cubic BAs (space group F4̄3m), arsenic-site phosphorus, charge-neutral by r²SCAN + T-matrix and Boltzmann transport (remark: this method missed its lab check) => threshold defect concentration (lowering the lattice thermal conductivity at 300 K by 10%) 1.1e+18 cm⁻³, threshold defect concentration (lowering the lattice thermal conductivity at 300 K by 50%) 1.2e+19 cm⁻³
clean Si(001)-2×1, band of the wag of AsH2 bonded to Si (one mode per cell) at the reacting site after the step AsH3(g) → AsH2* + H* (at the two atoms of one dimer (bare Si and bare Si)), 2.4 nm² cell by PBEsol (remark: the product may have lower forms) => harmonic wavenumber 565 cm-1
InGaZnO₄ (amorphous, low density, 5.53 g/cm³), In atom (bonded to 5 O; 3.86 Å from the defect) at interstitial H (charge -1; as a hydroxyl; nearest metals Ga at 2.4 Å, Zn at 2.5 Å, In at 3.1 Å, Ga at 3.4 Å and Zn at 3.6 Å) by r2SCAN (remark: such values missed their lab check, which had only other elements; a learned potential made the glass; metals trap two of the electrons, and in HSE06 such forms are almost never as stable as charge +1; includes a lasting rearrangement of the glass) => quadrupole coupling C_Q of ¹¹⁵In -248 MHz, field-gradient asymmetry η 0.74
amorphous Si2N2O, one H2O molecule, at one cell's bottleneck, in a ring of 7 Si, 5 N and 2 O atoms, centred 1.89 Å from the nearest atom of the undisturbed glass, closest contact H to O 1.29 Å by PBE0-D3(BJ) on r²SCAN+rVV10 geometries (remark: not checked against measurements; a learned potential made the glass; for the intact gas, which may also react with the glass) => barrier to permeation (highest point of the easiest path through the glass, relative to the free gas) 2.82 eV, barrier to diffusion (highest point of the easiest path through the glass, relative to the lowest site) 3.52 eV
P at the (21-31) twin boundary in hcp Ru, interstitial, 1.07 solute atoms per nm² by LAK + Landauer transport (remark: the same calculation in r2SCAN missed its lab check on pure metals' clean boundaries; may not be converged) => specific resistance added to the clean boundary's -0.001 fΩ m², specific resistance 0.777 fΩ m², mean electron reflection probability 54.2 %, Landauer conductance per area 0.6970 ×10¹⁵ S/m²
W (space group Im3̄m), molybdenum on a lattice site by PBEsol + defect scattering theory (remark: spin-orbit coupling would change it) => residual resistivity in the dilute limit 0.064 μΩ cm per at.%
V_O–N complex near the a-Al₂O₃/bixbyite In₂O₃(001) interface, d_int = 1.9 Å (in a-Al₂O₃, from interface #1) by HSE06 (remark: one site in one model; this method missed its lab check) => isotropic N-14 hyperfine coupling of the atom with the most spin (charge state +3) 21.8 MHz
aqueous-phase ligand substitution [Sn(H₂O)₅]²⁺ + C₂H₄NO₂⁻ → [Sn(C₂H₄NO₂)(H₂O)₂]⁺ + 3 H₂O, ligand, in any protonation state: glycinate by ωB97M-V/SMD//B3LYP-D4 with 12 explicit outer waters (remark: this method missed its lab check; the method's mean absolute error on like measurements is 1.8 log units) => log10 of the binding constant at 25 °C 5.7, standard Gibbs energy of reaction at 25 °C -32.7 kJ/mol
methylated a-SiO₂ (SiOCH model) with 2.8 Si-CH₃ and 1.4 OH per nm², tricarbonyl(trimethylenemethane)ruthenium adsorbed on a full inhibitor layer of 1,3-dimethylimidazol-2-ylidene (bound by IMe + H* → C5H9N2*; 0.7 per nm²), surface cell area 1.45 nm² by transition-state theory on ωB97M-V//r²SCAN+rVV10 (remark: not checked against measurements; one patch of a glass that a learned potential made; the slab may have a lower form; with estimated vibrations) => log10 of the rate constant of molecular desorption in s⁻¹ (150 °C) 11.9, log10 of the rate constant of molecular desorption in s⁻¹ (250 °C) 13.0
interstitial N in a stack of monoclinic HfO2(010) between W(110) electrodes, 1.3 Å from the electrode's outer plane at interface 1, 9.4×10¹³ per cm² by HSE06 (remark: one site in one model; only its sign was checked against measurements) => shift of the electron barrier (positive if the effective work function rises) 0.11 eV
the gas-phase dissociation AlF3(py) → AlF3 + pyridine, py: pyridine by B2GP-PLYP-D3(BJ)//ωB97X-D3(BJ) (remark: not checked against measurements) => bond dissociation energy at 0 K 1.86 eV
CH2CO adsorbed on Mo(321) by RPBE//rev-vdW-DF2 (remark: the same calculation in rev-vdW-DF2 missed its lab check) => adsorption energy (negative if bound) -1.93 eV, formation energy (against CH4(g), H2O(g) and H2(g)) 2.02 eV
one Ta atom on free-standing monolayer h-BN with a six-atom hole (one ring) whose 6 rim atoms each carry one H by rev-vdW-DF2 on r²SCAN+rVV10 geometries (remark: the same calculation in r2SCAN+rVV10 missed its lab check) => energy relative to the free atom (at the transition state for passing through) -1.14 eV, energy relative to an adatom on the pristine sheet (at the transition state for passing through) -0.47 eV
AlN (space group P63mc), recoiling N atom, wurtzite structure, bonded to 4 Al, 192-atom cell at 0 K, kicked along [0.19 0.81 -1 0.17], 14° from pointing at a bonded neighbour, on a line that passes 0.4 Å from the Al atom 1.8 Å ahead, one trajectory after a recoil of 61.6 eV by r²SCAN molecular dynamics => distance of the struck atom from its site (at 26.04 fs) 2.79 Å, distance of the struck atom from its site (at 38.42 fs) 3.22 Å, distance of the struck atom from its site (at 58.45 fs) 3.71 Å, distance of the struck atom from its site (at 88.06 fs) 3.73 Å, distance of the struck atom from its site (at 130.55 fs) 3.33 Å, distance of the struck atom from its site (at 195.73 fs) 4.16 Å
isolated slab of 6 cation layers cleaved from bulk rutile SnO₂ (P42/mnm) along the (100) plane, (2×1) surface cell of 30 Å², 1 NH₃ adsorbed per side by one-shot HSE06 on r²SCAN+rVV10 orbitals and geometries (remark: not checked against measurements; sensitive to the arrangement of H; a one-shot gap may be too wide; the k-mesh can miss a band edge) => electron affinity (mean of both faces) 4.00 eV, computed band gap (counting any surface states) 3.23 eV
Lu₅Si₃ (space group P6₃/mcm), after r2SCAN structural relaxation by LAK + Boltzmann transport with a constant mean free path (remark: the same calculation in r2SCAN missed its lab check) => apparent carrier density from the size of the mean Hall coefficient at 295 K 0.556 ×10²² cm⁻³, Hall mobility at 295 K per nm of mean free path 3.14 cm²/(V s)
Ir(cyclo[CCH2CH2CHCHCH2CH2CH])(acac) adsorbed on Ir(111), acac: acetylacetonate by rev-vdW-DF2 (remark: this method missed its lab check) => formation energy (against Ir(s), CH4(g), H2O(g) and H2(g)) 11.19 eV
an adlayer of SiH on Si-terminated NiSi2(111), 1.15 nm² cell by r²SCAN+rVV10//rev-vdW-DF2 (remark: not checked against measurements) => mean formation energy per adsorbate (0.9 per nm², against SiH4(g) and H2(g)) -0.10 eV, mean formation energy per adsorbate (5.2 per nm², against SiH4(g) and H2(g)) -0.53 eV, mean formation energy per adsorbate (9.5 per nm², against SiH4(g) and H2(g)) -0.27 eV
gaseous Te(NMe2), name: (dimethylamido)tellurium by binary-encounter-Bethe (BEB) theory on Hartree-Fock orbitals with an ωB97M-V threshold (remark: not checked against measurements; its ionization threshold is unsure) => total electron-impact ionization cross section at 8 eV 0.100 Å², total electron-impact ionization cross section at 10 eV 1.03 Å², total electron-impact ionization cross section at 12 eV 2.10 Å², total electron-impact ionization cross section at 15 eV 3.66 Å², total electron-impact ionization cross section at 20 eV 6.37 Å², total electron-impact ionization cross section at 30 eV 10.1 Å²
a 6-atom Ag cluster on Ag(111), unreacted with the surface by r²SCAN+rVV10 (remark: this method missed its lab check) => energy of the heaped or upright form less the flat-lying form 0.31 eV
amorphous oxide of In and Ga in the atomic ratio 1:1, O atom (bonded to 1 In and 2 Ga at 1.90 to 2.24 Å), undefected host, quenched structure no. 1 by r²SCAN with semicore states (remark: such values missed their lab check; a learned potential made the glass) => quadrupole coupling C_Q of ¹⁷O 5.87 MHz
MoC (space group P-6m2), Cu migration by the interstitial mechanism by r2SCAN => Bader charge of Cu (in the lowest state) -0.08 e, magnetic moment of Cu (in the lowest state) 0.0 μB, relaxation volume (in the lowest state) 13.6 Å³, shortest Cu-C distance (in the lowest state) 1.84 Å, shortest Cu-Mo distance (in the lowest state) 2.33 Å
reaction cyclo[CH2CH2CH2CH2CH2]* → cyclo[CH2CH2CH2CH2CH]* + H* on Si-terminated ZrSi2(021) (axes c < a < b) by rev-vdW-DF2 (remark: not checked against measurements) => reaction energy (each species adsorbed separately) -0.74 eV
wurtzite AlN doped with 33.3% Er on the cation sites, σ = 0, monodomain, single SQS configuration, Al₃₂Er₁₆N₄₈ by LDA (remark: the same calculation in r2SCAN+rVV10 missed its lab check) => piezoelectric constant d33 20.2 pm/V, piezoelectric constant d31 -8.4 pm/V, piezoelectric constant d15 -4.8 pm/V, piezoelectric constant d33,f of a clamped film (along c) 10.24 pm/V